We ran r2SCAN+D3(BJ) on C6HBr2N3O6 [C2] (remark: without LO-TO splitting) and found that its highest-frequency Γ mode without LO–TO splitting is 3213 cm^-1. When NbRuCoPt [Pmmm] is calculated with hybrid DFT (HSE06), the density of electronic states g(E) within roughly 0.2 eV on either side of the Fermi level is 0.276 states/eV per atom and the Fermi velocity averaged over the Fermi surface is 6.750 10⁵ m/s. We ran DFT-PBEsol on As3 Hf8 Ni4 P1 [Cm] and found that its density of electronic states g(E) within roughly 0.4 eV on either side of the Fermi level is 0.657 states/eV per atom. We ran DFT (r2SCAN) on Ge2 N8 Si1 Zr3 [R3m] and found that its density of electronic states g(E) within roughly 0.4 eV on either side of the Fermi level is 0.103 states/eV per atom.